Computed values

UY2CeO8 (space group Pmmm, No. 47)
functional: r2SCAN
electrons per atom (filled shells, U 6d): 1.5
band centre from the valence band top (filled shells, U 6d): -3.89 eV
electrons per atom (filled shells, U 5f): 2.4
band centre from the valence band top (filled shells, U 5f): -2.11 eV
electrons per atom (filled shells, O 2p): 4.7
band centre from the valence band top (filled shells, O 2p): -2.21 eV

Sn4RuSc (space group I4/mcm, No. 140)
functional: r2SCAN
electrons per atom (filled shells, Sn 5p): 2.6
band centre from the Fermi level (filled shells, Sn 5p): -3.43 eV

KSrBe2B2O6F (space group P63/m, No. 176)
functional: r2SCAN
electrons per atom (filled shells, K 3p): 6.0
band centre from the valence band top (filled shells, K 3p): -11.20 eV
electrons per atom (filled shells, B 2p): 1.1
band centre from the valence band top (filled shells, B 2p): -3.99 eV
electrons per atom (filled shells, O 2p): 5.0
band centre from the valence band top (filled shells, O 2p): -2.32 eV

PaK2Si3O9 (space group P63/m, No. 176)
functional: r2SCAN
electrons per atom (filled shells, Si 3p): 0.9
band centre from the valence band top (filled shells, Si 3p): -8.10 eV
electrons per atom (filled shells, O 2p): 5.0
band centre from the valence band top (filled shells, O 2p): -6.33 eV

Cr6W5Ti (space group Immm, No. 71)
functional: r2SCAN
electrons per atom (filled shells, Ti 3d): 2.8
band centre from the Fermi level (filled shells, Ti 3d): -1.75 eV
electrons per atom (filled shells, W 5d): 4.9
band centre from the Fermi level (filled shells, W 5d): -2.80 eV
electrons per atom (filled shells, Cr 3d): 5.2
band centre from the Fermi level (filled shells, Cr 3d): -1.95 eV

RhLa2Ge (space group Amm2, No. 38)
functional: r2SCAN
electrons per atom (filled shells, Ge 4s): 1.3
band centre from the Fermi level (filled shells, Ge 4s): -8.27 eV
electrons per atom (filled shells, Ge 4p): 2.9
band centre from the Fermi level (filled shells, Ge 4p): -2.10 eV

Ga2InSr3Ba3 (space group P-62m, No. 189)
functional: r2SCAN
electrons per atom (filled shells, Ba 5p): 6.0
band centre from the Fermi level (filled shells, Ba 5p): -14.22 eV
electrons per atom (filled shells, In 5s): 1.6
band centre from the Fermi level (filled shells, In 5s): -4.94 eV
electrons per atom (filled shells, In 5p): 3.7
band centre from the Fermi level (filled shells, In 5p): -0.79 eV

Sc5Pd2Al4 (space group Pbam)
functional: r2SCAN
electrons per atom (filled shells, Sc 3d): 1.8
band centre from the Fermi level (filled shells, Sc 3d): -1.95 eV
electrons per atom (filled shells, Pd 4d): 9.2
band centre from the Fermi level (filled shells, Pd 4d): -4.01 eV
electrons per atom (filled shells, Al 3p): 2.5
band centre from the Fermi level (filled shells, Al 3p): -2.40 eV

K3YAc2Te6 (space group C2/m)
functional: r2SCAN+rVV10
electrons per atom (filled shells, K 3p): 6.0
band centre from the valence band top (filled shells, K 3p): -13.41 eV
electrons per atom (filled shells, Y 4d): 1.7
electrons per atom (filled shells, Ac 6d): 1.9
electrons per atom (filled shells, Ac 5f): 0.4
band centre from the valence band top (filled shells, Ac 5f): -1.92 eV

Ga2Ti6C (space group P-62m, No. 189)
functional: r2SCAN
electrons per atom (filled shells, C 2p): 3.5
band centre from the Fermi level (filled shells, C 2p): -3.60 eV

Rb2PdH4 (space group P42/mnm)
functional: r2SCAN
electrons per atom (filled shells, Rb 4p): 6.0
band centre from the valence band top (filled shells, Rb 4p): -9.99 eV
electrons per atom (filled shells, Pd 4d): 9.3
band centre from the valence band top (filled shells, Pd 4d): -1.10 eV
electrons per atom (filled shells, H 1s): 1.3
band centre from the valence band top (filled shells, H 1s): -1.65 eV

ZnGe13Si17P (space group P1, No. 1)
functional: r2SCAN
electrons per atom (filled shells, Si 3p): 2.8
band centre from the Fermi level (filled shells, Si 3p): -3.60 eV
electrons per atom (filled shells, P 3p): 3.7
band centre from the Fermi level (filled shells, P 3p): -3.85 eV